## SnC in I-4m2
r²SCAN results
remark: doubtful
density of states within about 0.2 eV of the Fermi energy: 0.150 states/eV per atom

## ScBSb2 in Pmma
r²SCAN+rVV10 results
density of states within about 0.2 eV of the Fermi energy: 0.743 states/eV per atom

## FeCoNi in I4mm, +2% biaxial strain in the (100) plane
GGA-PBEsol results
density of states within about 0.2 eV of the Fermi energy: 1.111 states/eV per atom
mean carrier speed at the Fermi energy: 2.614 10⁵ m/s
spin polarization near EF: -68.43 %
largest atomic spin magnetic moment: 2.611 μ_B

## Ge5C3 in P3m1
LAK results
density of states within about 0.2 eV of the Fermi energy: 0.184 states/eV per atom